DFT results

Q: What does r2SCAN+rVV10 give for NF3 adsorbed on Si(111), with one CH3 on each top Si atom (coverage 0.87 per nm², intact) (remark: not checked against measurements)?
A: The adsorbate binding energy Eb (more negative = stronger binding) is -0.15 eV.

Q: What does r2SCAN on r2SCAN+rVV10 geometries give for a surface Ti atom (bonded to 3 N, and to O of the adsorbate; 0.7 Å above the adsorbate-free surface's top heavy atom) beside adsorbed atomic O on TiN(111), with a full layer of NH in the places of the next N (coverage 1.08 per nm²) (remark: an idealized termination; a bond of the surface opens)?
A: The ground-state Bader charge of Ti is 2.04 e and the Bader charge of Ti with the core hole (hole charge included) is 1.79 e.

Q: What does r2SCAN on r2SCAN+rVV10 geometries give for intact adsorbed SiH2(NMe2)2 on amorphous HfO2 surface at a coverage of 6.7 OH per nm² (adsorbed at a surface density of 0.84 × 10¹⁴ per cm²) (remark: one small patch, and a learned potential made the glass)?
A: The ΔE_vac relative to the adsorbate-free surface is -0.18 eV.

Task: estimate the r2SCAN+rVV10//rev-vdW-DF2 result for the dissociation of adsorbed MeCp into cyclo[C(CH2)CHCHCHCH]* and H* on Rh(100) (remark: the same calculation in rev-vdW-DF2 missed its lab check).
Answer: energy barrier for the surface reaction from the adsorbed initial state 0.30 eV

Q: What does PBEsol ΔSCF on r2SCAN geometries give for a Be-for-Si substitution complexed with a Ga-for-Si substitution (BeSi–GaSi) in 4H-silicon carbide (4H polytype, charge -1, on the Si site with 4 C at 1.89 to 1.90 Å, atom: C with 2 Si at 1.83 Å, 1 Be at 1.84 Å and 1 Ga at 2.06 Å, 1.8 Å from the defect) (remark: such values missed their lab check; the ground state's spin is unsure; less sure, as charge may have moved towards the hole)?
A: The C 1s binding energy shift with respect to the corresponding site in the pristine bulk is -1.17 eV and the C 1s binding energy minus its site-averaged value in the defect-free lattice is -1.15 eV.

Q: What does transition-state theory on rev-vdW-DF2//r2SCAN+rVV10 give for the reaction O-Zr(C5H5)(NMe2)2* + NH3 → O-Zr(NH2)(NMe2)2* + CpH (co-reactant's ligand exchange; following O-H* + ZrCp(NMe2)3 → O-Zr(C5H5)(NMe2)2* + HNMe2; the grafted Zr is bonded to one O of the surface) on α-cristobalite SiO2(101) with 4.9 single silanols per nm² (1.63 nm² cell) (remark: r2SCAN+rVV10 missed its lab check on barriers; a barrierless path may exist; a higher saddle may lie on the way; the products lie above the transition state)?
A: The log10(r/s⁻¹) per free site from the gas at 1 Torr and 100 °C is -7.8, the log10(r/s⁻¹) per free site from the gas at 1 Torr and 200 °C is -5.5, the log10(r/s⁻¹) per free site from the gas at 1 Torr and 300 °C is -4.0, the log10(r/s⁻¹) per free site from the gas at 1 Torr and 400 °C is -2.9, the decadic logarithm of the unimolecular rate constant (s⁻¹) for reaction of the adsorbed complex at 100 °C is -5.2 and the decadic logarithm of the unimolecular rate constant (s⁻¹) for reaction of the adsorbed complex at 200 °C is -1.3.

Task: estimate the HSE06 on r2SCAN geometries result for an O atom (neighbours Ga at 1.83 Å (which has 4 O), Ga at 1.88 Å (4 O), Ga at 1.94 Å (3 O); 3.88 Å from the defect) at an O vacancy holding one H (charge -1; as H on metal; the missing O was bonded to 2 Ga and 2 Zn; nearest metals Ga at 1.6 Å, Ga at 2.1 Å, Zn at 2.4 Å, Zn at 3.3 Å and Zn at 3.4 Å) in amorphous oxide of Ga and Zn in the atomic ratio 2:1 (remark: such values missed their lab check; a learned potential made the glass; metals trap two of the electrons; includes a lasting rearrangement of the glass).
Answer: ¹⁷O NMR quadrupolar coupling parameter C_Q 5.85 MHz and EFG asymmetry parameter η 0.16

Q: What does HSE06 ΔSCF on r2SCAN geometries give for a Ga atom (with a share of the trapped electrons; neighbours O at 1.86, 1.87 and 1.91 Å; nearest metal Ga at 2.40 Å; 2.39 Å from the defect) at interstitial H (charge -1; as a hydroxyl; nearest metals Ga at 2.3 Å, Ga at 2.4 Å, Ga at 2.4 Å, Zn at 2.7 Å and Ga at 3.1 Å) in amorphous oxide of Ga and Zn in the atomic ratio 5:1 (remark: not checked against measurements; a learned potential made the glass; metals trap two of the electrons; includes a lasting rearrangement of the glass; without the cell's charged background, about 0.2 eV higher per unit of positive charge)?
A: The core-electron binding energy shift ΔCEBE of Ga 2p from the Ga mean in the defect-free film is -0.92 eV.